First-principles data

Formula  Space group  Case  Method  Remark  Result
Cu6Zn5Ge  P2/m  neutral V_Cu (next to 4 Cu, 1 Ge and 7 Zn), 24-atom supercell  HSE  -  electronic DOS in a window of about ±0.4 eV centered on the Fermi energy 0.207 states/eV per atom
Sn2AsTe  P-3m1  -  optB88-vdW  -  electronic DOS in a window of about ±0.4 eV centered on the Fermi energy 0.471 states/eV per atom
Au4In  C2/m  neutral N interstitial, 30-atom cell  GGA-PBEsol  -  electronic DOS in a window of about ±0.4 eV centered on the Fermi energy 0.297 states/eV per atom
Ge3Te4  R-3m  Co_Ge (site 1 of 2), on 1 of 12 sublattice sites  rVV10  -  electronic DOS in a window of about ±0.4 eV centered on the Fermi energy 0.522 states/eV per atom
BaCd2  Imma  -  HSE  -  electronic DOS in a window of about ±0.4 eV centered on the Fermi energy 0.679 states/eV per atom
Y2Ir6Al3B  P-6m2  -  LDA  -  electronic DOS in a window of about ±0.4 eV centered on the Fermi energy 0.485 states/eV per atom
IrCuAl2  Fm-3m  neutral Ir-on-Cu antisite, 32-atom cell  optB88-vdW  -  electronic DOS in a window of about ±0.4 eV centered on the Fermi energy 0.321 states/eV per atom
6R-tantalum disulfide  R3m  Na_Ta (site 2 of 2), on 1 of 8 sublattice sites  rVV10  -  electronic DOS in a window of about ±0.4 eV centered on the Fermi energy 0.495 states/eV per atom
AuCuNi3Sn2  P1  neutral V_Cu, 35-atom supercell  GGA-PBEsol  -  electronic DOS in a window of about ±0.4 eV centered on the Fermi energy 0.691 states/eV per atom
Sr2Pt4AlSi3  C222  Eu_Sr, on 1 of 6 sublattice sites  r²SCAN  -  electronic DOS in a window of about ±0.4 eV centered on the Fermi energy 0.668 states/eV per atom; spin polarisation of the electronic states near the Fermi level 25.37 %; total spin moment per cell 6.925 μB; largest local spin magnetic moment μ_spin 6.764 μB
BaPd4Bi2  P4_2/mnm  In_Bi, on 1 of 8 sublattice sites  HSE  -  electronic DOS in a window of about ±0.4 eV centered on the Fermi energy 0.416 states/eV per atom
Ti5Al11  P4mm  Zn substituting for Al (site 7 of 7), 1 in 22  HSE  -  electronic DOS in a window of about ±0.4 eV centered on the Fermi energy 0.322 states/eV per atom
PtCu3Al  R3m  neutral Pt-on-Al antisite, 35-atom cell  HSE  -  electronic DOS in a window of about ±0.4 eV centered on the Fermi energy 0.274 states/eV per atom
RhPt2Zn4  I4/mmm  Al_Zn, doped with 25% aluminum  GGA-PBEsol  -  electronic DOS in a window of about ±0.4 eV centered on the Fermi energy 0.262 states/eV per atom
SrTaIr  P4/nmm  neutral Sr_Ta, 24-atom supercell  GGA-PBEsol  -  electronic DOS in a window of about ±0.4 eV centered on the Fermi energy 0.807 states/eV per atom
ZrMn4In  F-43m  W substituting for Zr, 1 in 4  HSE  -  electronic DOS in a window of about ±0.4 eV centered on the Fermi energy 0.322 states/eV per atom; spin polarisation of the electronic states near the Fermi level -33.74 %; total spin moment per cell 57.78 μB; largest local spin magnetic moment μ_spin 4.167 μB
ScPtZn  P31m  neutral Sc_Zn, 27-atom supercell  r²SCAN  -  electronic DOS in a window of about ±0.4 eV centered on the Fermi energy 0.639 states/eV per atom
La3Ru2Zn9  C2/m  Sr_La (17-fold site), on 1 of 6 sublattice sites  r²SCAN  -  electronic DOS in a window of about ±0.4 eV centered on the Fermi energy 0.604 states/eV per atom
Mg2YPd  Cmcm  Pt substituting for Pd, 1 in 6  AM05  -  electronic DOS in a window of about ±0.4 eV centered on the Fermi energy 0.576 states/eV per atom
Zr2CoNiSb2  Fdd2  Rh_Co, on 1 of 4 sublattice sites  r²SCAN  -  electronic DOS in a window of about ±0.4 eV centered on the Fermi energy 0.456 states/eV per atom
Si3Te4  C2/m  -  GGA-PBEsol  -  electronic DOS in a window of about ±0.4 eV centered on the Fermi energy 0.316 states/eV per atom
TiCoAl  I4mm  -  vdW-DF-C09  -  electronic DOS in a window of about ±0.4 eV centered on the Fermi energy 0.946 states/eV per atom
Cu3BiS4  P-43m  -  LDA  -  electronic DOS in a window of about ±0.4 eV centered on the Fermi energy 0.609 states/eV per atom
VMoCu10  C2/m  -  optPBE-vdW  doubtful  electronic DOS in a window of about ±0.4 eV centered on the Fermi energy 0.786 states/eV per atom; spin polarisation of the electronic states near the Fermi level 14.86 %; largest local spin magnetic moment μ_spin 1.881 μB